DFT results

Calculations on Pd_Ru in Ti₂WRu in P4/mmm, No. 123 (10% Pd) with r²SCAN-L yield a mean density of states in a window of roughly ±0.4 eV centred on EF of 0.791 states/eV per atom. Calculations on Pd_Nb in Nb₂AlC MAX phase (1 in 16) with TM yield a mean density of states in a window of roughly ±0.4 eV centred on EF of 0.395 states/eV per atom. With optB88-vdW, we obtain for V_Rh⁰ in Ca₂IrRh₃ in R3̄m, No. 166 (24-atom cell) (remark: doubtful: the average over energy may be far from the value at the Fermi level itself, and can even change the other way) a mean density of states in a window of roughly ±0.4 eV centred on EF of 0.970 states/eV per atom. Calculations on La₆GeAs₃S₂ in P1̄, No. 2 with DFT (LDA) yield a mean density of states in a window of roughly ±0.4 eV centred on EF of 0.281 states/eV per atom. Calculations on a neutral Sc vacancy (next to 10 Sc and 2 Y) in YSc7 in Fm-3m (32-atom cell) with OFR2 yield a mean density of states in a window of roughly ±0.4 eV centred on EF of 1.896 states/eV per atom. Calculations on V_Sc⁰ in YSc₂Hf₃N₆ in C2/m, No. 12 (36-atom cell) with DFT-r2SCAN yield a mean density of states in a window of roughly ±0.4 eV centred on EF of 0.200 states/eV per atom. With v2-sregTM, we obtain for Ge_Se⁰ (3-fold site) in Cr₄GeSe₈ in F4̄3m, No. 216 (26-atom cell) a mean density of states in a window of roughly ±0.4 eV centred on EF of 0.297 states/eV per atom, a spin polarization near the Fermi level of 35.69 %, a total spin moment per cell of 20.83 μ_B and a maximum atom-resolved spin moment of 2.891 μ_B. With DFT-r2SCAN, we obtain for Mg_Ni in gamma′-Ni₃Al (1 in 24) a mean density of states in a window of roughly ±0.4 eV centred on EF of 0.617 states/eV per atom, a spin polarization near the Fermi level of -43.82 %, a total spin moment per cell of 5.437 μ_B and a maximum atom-resolved spin moment of 0.399 μ_B. With DFT-PBEsol, we obtain for Ga_Pt in Pt₃Cu₅ in R3̄m, No. 166 (1 in 12) a mean density of states in a window of roughly ±0.4 eV centred on EF of 0.467 states/eV per atom. With r²SCAN+D3(BJ), we obtain for S_Se in 2H-NbSe₂ (1 in 16) (remark: doubtful: the cells may differ in a second way, such as a distortion that only some of them made, so their differences needn't come from the stated change) a mean density of states in a window of roughly ±0.4 eV centred on EF of 0.647 states/eV per atom. With DFT-HSE06, we obtain for Ta₃W₄ in I4/mmm, No. 139 a mean density of states in a window of roughly ±0.4 eV centred on EF of 0.506 states/eV per atom. Calculations on Hf_Sr (next to 3 Au and 4 Cu) in Sr₂AuCu in P2₁/m, No. 11 (1 in 16) with DFT-PBEsol yield a mean density of states in a window of roughly ±0.4 eV centred on EF of 0.572 states/eV per atom. Calculations on KRb₂Pb₂Cl₈ in P1̄, No. 2 with TM (remark: doubtful: the average over energy may be far from the value at the Fermi level itself, and can even change the other way) yield a mean density of states in a window of roughly ±0.4 eV centred on EF of 0.286 states/eV per atom. Calculations on V_Co⁰ (12-fold site) in Co₇P₄ in P6̄m2, No. 187 (33-atom cell) with DFT-PBEsol yield a mean density of states in a window of roughly ±0.4 eV centred on EF of 0.841 states/eV per atom, a total spin moment per cell of 0.000 μ_B and a maximum atom-resolved spin moment of 0.000 μ_B. With DFT (LDA), we obtain for Ca₆PdAu₅ in Cmmm, No. 65 a mean density of states in a window of roughly ±0.4 eV centred on EF of 0.566 states/eV per atom. With r²SCAN+rVV10, we obtain for Ta₂CrC₃ in P3̄m1, No. 164 a mean density of states in a window of roughly ±0.4 eV centred on EF of 0.286 states/eV per atom, a spin polarization near the Fermi level of 10.69 % and a maximum atom-resolved spin moment of 2.319 μ_B. Calculations on In substituting for Sn (6-fold site) in CaSn2 in R-3m (6.25% In) with DFT-PBEsol yield a mean density of states in a window of roughly ±0.4 eV centred on EF of 0.153 states/eV per atom. Calculations on Sc_Ga⁰ (site 1 of 3) in Sc₆InGa₅ in Immm, No. 71 (24-atom cell) with N12 yield a mean density of states in a window of roughly ±0.4 eV centred on EF of 0.802 states/eV per atom. With DFT-HSE06, we obtain for Fe_Pt (site 1 of 3) in monoclinic Pt₃Si (4.17% Fe) a mean density of states in a window of roughly ±0.4 eV centred on EF of 0.235 states/eV per atom, a spin polarization near the Fermi level of -10.38 %, a total spin moment per cell of 3.148 μ_B and a maximum atom-resolved spin moment of 3.409 μ_B. With DFT-r2SCAN, we obtain for Fe_Ag in B11 TiAg (1 in 16) a mean density of states in a window of roughly ±0.4 eV centred on EF of 0.523 states/eV per atom, a spin polarization near the Fermi level of -9.30 %, a total spin moment per cell of 2.214 μ_B and a maximum atom-resolved spin moment of 2.943 μ_B. Calculations on PdNiCuSn in Pmmm with DFT-HSE06 yield a mean density of states in a window of roughly ±0.4 eV centred on EF of 0.315 states/eV per atom. Calculations on W_V in Cr3Si-type V₃Pt (1 in 24) with DFT-r2SCAN yield a mean density of states in a window of roughly ±0.4 eV centred on EF of 1.151 states/eV per atom. With DFT-r2SCAN, we obtain for a neutral Co-on-Al antisite (12-fold site) in HfCoAl5 in P4/mmm (28-atom cell) a mean density of states in a window of roughly ±0.4 eV centred on EF of 0.321 states/eV per atom. Calculations on Zr_La in La₂Rh₃AuSb₄ in C222, No. 21 (1 in 6) with vdW-DF-cx yield a mean density of states in a window of roughly ±0.4 eV centred on EF of 0.464 states/eV per atom. Calculations on a vanadium-on-niobium substitution (16-fold site) in Be₃Nb in R3̄m, No. 166 (1 in 12) with AM05 yield a mean density of states in a window of roughly ±0.4 eV centred on EF of 0.336 states/eV per atom. Calculations on TaNbInC in P6̄m2, No. 187 with DFT-HSE06 yield a mean density of states in a window of roughly ±0.4 eV centred on EF of 0.341 states/eV per atom. Calculations on Cd_Pd (site 1 of 3) in Pd₂Au₃Cu in C2/m, No. 12 (1 in 12) with vdW-DF-cx yield a mean density of states in a window of roughly ±0.4 eV centred on EF of 0.408 states/eV per atom. With DFT-HSE06, we obtain for Ca₆Zn₅Sn in Immm, No. 71 a mean density of states in a window of roughly ±0.4 eV centred on EF of 0.466 states/eV per atom. Calculations on a sheet of HfVS2TeSe with DFT-r2SCAN yield a mean density of states in a window of roughly ±0.4 eV centred on EF of 0.389 states/eV per atom, a spin polarization near the Fermi level of 70.74 %, a maximum atom-resolved spin moment of 1.485 μ_B and an alloy formation energy referenced to the corresponding HfVS₂Te₂ and HfVS₂Se₂ sheets of 0.943 meV atom⁻¹. With r²SCAN+D3(BJ)-ATM, we obtain for Cs_Ba in Ba₂AuAg₃Sn₄ in C222, No. 21 (1 in 6) a mean density of states in a window of roughly ±0.4 eV centred on EF of 0.469 states/eV per atom. With optB88-vdW, we obtain for a neutral Sb vacancy (5-fold site) in LaIrRhSb2 in P4/nmm (30-atom cell) a mean density of states in a window of roughly ±0.4 eV centred on EF of 0.649 states/eV per atom. Calculations on a neutral Ta vacancy (site 1 of 3) in VTaC2 in P3 (36-atom cell) with DFT-HSE06 yield a mean density of states in a window of roughly ±0.4 eV centred on EF of 0.326 states/eV per atom.